scalar-relativistic r2SCAN gives a two-atom system of uncharged Mn and Mo in free space (lowest of the calculated electronic states) a gap from the lowest to the next electron configuration found with the atoms 1.8 Å apart of 0.13 eV, a gap from the lowest to the next electron configuration found with the atoms 2 Å apart of 0.01 eV and a gap from the lowest to the next electron configuration found with the atoms 2.2 Å apart of 0.19 eV. scalar-relativistic r2SCAN gives a two-atom system of uncharged Sr and Lu in free space (lowest of the calculated electronic states) a gap from the lowest to the next electron configuration found with the atoms 2.6 Å apart of 0.73 eV, a gap from the lowest to the next electron configuration found with the atoms 2.8 Å apart of 0.70 eV and a gap from the lowest to the next electron configuration found with the atoms 3 Å apart of 0.50 eV. scalar-relativistic r2SCAN gives a two-atom system of uncharged Nb and Tl in free space (lowest of the calculated electronic states) a gap from the lowest to the next electron configuration found with the atoms 0.8 Å apart of 0.25 eV, a gap from the lowest to the next electron configuration found with the atoms 0.9 Å apart of 0.04 eV, a gap from the lowest to the next electron configuration found with the atoms 1 Å apart of 0.02 eV, a gap from the lowest to the next electron configuration found with the atoms 1.1 Å apart of 0.02 eV, a gap from the lowest to the next electron configuration found with the atoms 1.2 Å apart of 0.04 eV and a gap from the lowest to the next electron configuration found with the atoms 1.3 Å apart of 0.04 eV. scalar-relativistic r2SCAN predicts that an isolated pair of neutral He and Sr atoms (lowest electronic state found) has a gap from the lowest to the next electron configuration found with the atoms 1.3 Å apart of 0.88 eV, a gap from the lowest to the next electron configuration found with the atoms 1.4 Å apart of 0.87 eV, a gap from the lowest to the next electron configuration found with the atoms 1.5 Å apart of 0.87 eV, a gap from the lowest to the next electron configuration found with the atoms 1.6 Å apart of 0.88 eV and a gap from the lowest to the next electron configuration found with the atoms 1.8 Å apart of 0.91 eV. scalar-relativistic r2SCAN gives a two-atom system of uncharged Li and Sc in free space (lowest of the calculated electronic states) a gap from the lowest to the next electron configuration found with the atoms 0.1 Å apart of 0.38 eV, a gap from the lowest to the next electron configuration found with the atoms 0.125 Å apart of 0.58 eV, a gap from the lowest to the next electron configuration found with the atoms 0.15 Å apart of 0.52 eV, a gap from the lowest to the next electron configuration found with the atoms 0.2 Å apart of 0.59 eV, a gap from the lowest to the next electron configuration found with the atoms 0.45 Å apart of 0.96 eV and a gap from the lowest to the next electron configuration found with the atoms 0.5 Å apart of 0.41 eV. scalar-relativistic r2SCAN predicts that a two-atom system of uncharged Nb and Hf in free space (lowest of the calculated electronic states) has a gap from the lowest to the next electron configuration found with the atoms 0.35 Å apart of 0.10 eV, a gap from the lowest to the next electron configuration found with the atoms 0.4 Å apart of 0.74 eV, a gap from the lowest to the next electron configuration found with the atoms 0.9 Å apart of 0.40 eV, a gap from the lowest to the next electron configuration found with the atoms 1.2 Å apart of 0.35 eV, a gap from the lowest to the next electron configuration found with the atoms 1.3 Å apart of 0.47 eV and a gap from the lowest to the next electron configuration found with the atoms 1.5 Å apart of 0.84 eV. scalar-relativistic r2SCAN gives a two-atom system of uncharged Se and Pd in free space (lowest of the calculated electronic states) a gap from the lowest to the next electron configuration found with the atoms 1.4 Å apart of 0.88 eV, a gap from the lowest to the next electron configuration found with the atoms 1.5 Å apart of 0.98 eV, a gap from the lowest to the next electron configuration found with the atoms 1.6 Å apart of 0.99 eV, a gap from the lowest to the next electron configuration found with the atoms 1.8 Å apart of 0.87 eV and a gap from the lowest to the next electron configuration found with the atoms 2 Å apart of 0.68 eV. scalar-relativistic r2SCAN predicts that a single gas-phase pair of neutral Xe atoms (lowest of the calculated electronic states) has a gap from the lowest to the next electron configuration found with the atoms 1.2 Å apart of 0.57 eV, a gap from the lowest to the next electron configuration found with the atoms 1.3 Å apart of 0.46 eV, a gap from the lowest to the next electron configuration found with the atoms 1.4 Å apart of 0.03 eV, a gap from the lowest to the next electron configuration found with the atoms 1.5 Å apart of 0.54 eV, a gap from the lowest to the next electron configuration found with the atoms 1.6 Å apart of 0.37 eV and a gap from the lowest to the next electron configuration found with the atoms 1.8 Å apart of 0.33 eV. scalar-relativistic r2SCAN gives a two-atom system of uncharged Rb and Zr in free space (lowest of the calculated electronic states) a gap from the lowest to the next electron configuration found with the atoms 0.6 Å apart of 0.30 eV, a gap from the lowest to the next electron configuration found with the atoms 0.7 Å apart of 0.18 eV, a gap from the lowest to the next electron configuration found with the atoms 0.8 Å apart of 0.60 eV, a gap from the lowest to the next electron configuration found with the atoms 0.9 Å apart of 0.69 eV, a gap from the lowest to the next electron configuration found with the atoms 1 Å apart of 0.12 eV and a gap from the lowest to the next electron configuration found with the atoms 1.1 Å apart of 0.44 eV. scalar-relativistic r2SCAN predicts that a two-atom system of uncharged F and Ni in free space (lowest of the calculated electronic states) has a gap from the lowest to the next electron configuration found with the atoms 1.1 Å apart of 0.48 eV, a gap from the lowest to the next electron configuration found with the atoms 1.2 Å apart of 0.47 eV, a gap from the lowest to the next electron configuration found with the atoms 1.3 Å apart of 0.42 eV, a gap from the lowest to the next electron configuration found with the atoms 1.4 Å apart of 0.36 eV and a gap from the lowest to the next electron configuration found with the atoms 1.5 Å apart of 0.20 eV. scalar-relativistic r2SCAN predicts that a two-atom system of uncharged Ca and Sr in free space (lowest of the calculated electronic states) has a gap from the lowest to the next electron configuration found with the atoms 1.5 Å apart of 0.06 eV, a gap from the lowest to the next electron configuration found with the atoms 1.6 Å apart of 0.19 eV, a gap from the lowest to the next electron configuration found with the atoms 1.8 Å apart of 0.43 eV, a gap from the lowest to the next electron configuration found with the atoms 2 Å apart of 0.66 eV, a gap from the lowest to the next electron configuration found with the atoms 2.2 Å apart of 0.64 eV and a gap from the lowest to the next electron configuration found with the atoms 2.4 Å apart of 0.49 eV. scalar-relativistic r2SCAN predicts that a two-atom system of uncharged He and Ag in free space (lowest of the calculated electronic states) has a gap from the lowest to the next electron configuration found with the atoms 0.3 Å apart of 0.73 eV, a gap from the lowest to the next electron configuration found with the atoms 0.35 Å apart of 0.86 eV, a gap from the lowest to the next electron configuration found with the atoms 0.4 Å apart of 0.93 eV and a gap from the lowest to the next electron configuration found with the atoms 0.45 Å apart of 0.97 eV.